Calculated properties

According to r2SCAN+rVV10, a surface O atom (bonded to Ga and In, and to Sn of the adsorbate; 0.3 Å below the adsorbate-free surface's top heavy atom) beside the adsorbed product of the step O-SnBr3* + H2O → O-SnBr2(OH)* + HBr (earlier: SnBr4 binds at O-H and loses Br as HBr) on amorphous InGaZnO4 with 6.9 OH per nm² (coverage 0.86 per nm²) (remark: one small patch, and a learned potential made the glass; the surface is metastable, as it has a lower form; the product may have lower forms) has a bond length O-Ga of 1.89 Å, a bond length O-In of 2.06 Å and a bond length O-Sn (to the adsorbate) of 2.10 Å.